We ran B3LYP-D4/C-PCM on the first transition state in the aqueous cleavage of the Si-O bond of Si(OH)3-OGe(OH)3 (a cluster model of SiGe's oxide) by two HF (3 further explicit waters, etchant at 1 mol/L, its parts already together, associative path; at this point: Si-F forms) and found that its interatomic distance r(Si-O) for the bond to the departing group is 1.637 angstrom, its absolute value of the imaginary frequency is 166 cm⁻¹, its forming Si–F bond distance is 2.147 angstrom and its angle θ between the incipient bond and the bond to the leaving group (LG) is 86 deg.

We ran r2SCAN on an ordered alloy with As on 1 of 8 P sites in InP in F-43m (neutral In8P7As cell of symmetry F-43m, in shear on (111) along [11-2], other stresses relaxed) and found that its τ_true(γ = 21%) is 3.65 GPa, its τ_true(γ = 24.5%) is 3.96 GPa, its τ_true(γ = 28%) is 4.21 GPa, its τ_true(γ = 31.5%) is 4.41 GPa, its τ_true(γ = 35%) is 4.54 GPa and its τ_true(γ = 38.5%) is 4.57 GPa.

When gaseous Re(OH) (name: hydroxorhenium) is calculated with binary-encounter-Bethe (BEB) theory on G0W0 levels//ωB97X-D3(BJ) (remark: not checked against measurements), the σ_max (total electron-impact ionization) is 9.02 Å² and the electron energy at the peak of the ionisation cross section is 66 eV.

When the reaction Sn* + 4 F* + 2 HBr(g) → Sn vacancy + SnF2Br2(g) + 2 HF(g) at a top Sn atom (originally bonded to 6 F) on (001) SnF₄ surface (A = 1.65 nm² per surface cell) is calculated with ωB97M-V//r2SCAN+rVV10 (remark: r2SCAN+rVV10 missed its lab check on which materials etch), the overall ΔE per removed atom is 3.09 eV.

When the point defect Moᵢ in Zn₂SnO₄ in P4₁22 is calculated with HSE06 (remark: a lower state may be missing; the guest may have taken a host atom's site; less sure for a partly filled d or f shell; a charge may not be stable; the host's gap may be too narrow; this method missed its lab check), the (5+/4+) transition level above the valence band is 0.97 eV and the (5+/4+) transition level below the conduction band is 2.34 eV.

When Os migration by the vacancy mechanism in TiSi in Pnma (on Ti's site, paired with a vacancy of Ti, axes b < c < a, rich limits set by the pure elements or spontaneous vacancies, ignoring other compounds) is calculated with optB86b-vdW on r2SCAN geometries (remark: the same calculation in r2SCAN missed its lab check; diffusion in real samples may be far faster), the activation energy of diffusion with equilibrium vacancies, Ti-rich is 5.96 eV and the activation energy of diffusion with equilibrium vacancies, Si-rich is 4.42 eV.

We ran RPBE on substitutional Zn on Ni sites at the (011) twin boundary of MnP-type NiSi (one impurity atom per 0.66 nm²) (remark: not checked against measurements) and found that its energy of the solute at its most stable segregation site minus that on a substitutional site in bulk NiSi is -0.53 eV.

We ran r2SCAN-D4//ωB97X-D3(BJ) on the gas-phase addition Mo((CH3)3CN)2Cl2 + BH3 → MoH(BH2NC(CH3)3)((CH3)3CN)Cl2 (remark: not checked against measurements) and found that its enthalpy of the singlet transition state for step 2 of 2 relative to the separated reactants at 298 K is -92.7 kJ/mol.

We ran r2SCAN on Ga at an W site in a-W₃₉Si₂₃N₃₈ (site average) (remark: not checked against measurements; a learned potential made the glass; some hops don't start from their lowest state; sites were chosen for an easy hop of the host's atom) and found that its binding energy to a neighboring W vacancy (positive = attractive) is 0.25 eV.

We ran r2SCAN+rVV10 on the band of the bend of CH bonded to two C and Ir (mixed with the Si-O stretch of OH bonded to Si; the 3rd highest in wavenumber of 5 such; one mode per cell) at the reacting site after the step O-H* + Ir(MeCp)(chd) → O-Ir(chd)* + MeCpH (chd = 1,3-cyclohexadiene) on low-cristobalite SiO₂(101) (single-silanol coverage: 4.9 nm⁻²) (A_cell = 1.6 nm²) (remark: such values missed their lab check in r2SCAN+rVV10; the product may have lower forms) and found that its ω_harm is 978 cm⁻¹.

We ran B3LYP-D4/C-PCM on the second intermediate in the aqueous cleavage of the Si-N bond of Si(OH)3-NHSi(NH2)3 (a cluster model of silicon nitride) by F⁻ (3 further explicit waters, etchant at 1 mol/L, associative path; at this point: adduct) and found that its interatomic distance r(Si-N) for the bond to the departing group is 2.069 angstrom, its silicon–fluorine distance in the new bond is 1.742 angstrom and its angle between the newly bound group and the leaving group at the reaction center is 171 deg.

When the reaction Si-O + HBr → Si-Br + H-O of one molecule with one Si-O bond in HfSiO₄ (amorphous) (local geometry of one site picked for low-energy transition and final states: 1.6 Å bond from the attacked Si (4 O ligands) to the leaving O (bound to 2 Si, 130° apart)) is calculated with r2SCAN on r2SCAN+rVV10 geometries (remark: barely checked against measurements; a learned potential made the glass; other bonds change too; probably about 0.2 eV too low, to judge by coupled cluster on molecules; the search is unsure in glasses with a metal; the highest of 2 saddles; includes the molecule's move from another atom, where it may react more easily; the attacked bond doesn't fully break; a higher saddle may lie on the way), the Ea (from the molecule's lowest state next to the bond) is 0.19 eV.

We ran HSE06 on r2SCAN geometries on an O atom (bonded to 2 In and 1 Zn; to 2 In and 2 Zn without the defect; 2.97 Å from the defect) at an O vacancy holding two H (charge 0; as two H on metals; the missing O was bonded to 2 In and 2 Zn; nearest metals Zn at 2.0 Å, In at 2.1 Å, Zn at 2.5 Å, In at 2.7 Å and In at 3.4 Å) in amorphous In-Zn oxide (In:Zn = 1:1) (remark: such values missed their lab check; a learned potential made the glass; the structure isn't a minimum in HSE06) and found that its ¹⁷O quadrupolar coupling constant C_Q is -4.26 MHz.

When a bilayer of MoSiGeN4 (N-Ge-N-Mo-N-Si-N from the bottom) on MoSiGeN4 (N-Si-N-Mo-N-Ge-N from the bottom) in AbBcBbA AcCbCcA stacking (sites lettered from the bottom, anions in capitals) is calculated with HSE06-D3(BJ) on r2SCAN+rVV10 geometries (remark: not checked against measurements; sensitive to the layer spacing, which this method didn't relax), the E − E(AbBcBbA BaAcAaB) is 116.02 meV per unit cell.

We ran r2SCAN+rVV10 on a single Ti adatom on Al(110) (remark: the adatom is metastable, as it's lower once it enters or rearranges the surface) and found that its shortest distance to an Al atom at the most stable adsorption site is 2.61 angstrom, its adsorption height at the most stable site, measured from the clean surface's topmost atom is 1.28 angstrom, its net Bader charge at the lowest-energy adsorption site is 0.57 e and its absolute Hirshfeld spin moment of the adatom at its most stable site is 0.39 Bohr magnetons.

We ran r2SCAN with HSE06 band edges on the point defect Sr_Y in rhombohedral YOF in R3̄m (dopant-favourable growth limit, (Δμ_Sr, Δμ_Y) = (-5.69, -8.04) eV with respect to the elements) (remark: not checked against measurements) and found that its formation energy (charge +1, Fermi level at VBM) is 1.21 eV, its formation energy (charge -1, Fermi level at VBM) is 3.46 eV and its midgap formation energy is 0.14 eV.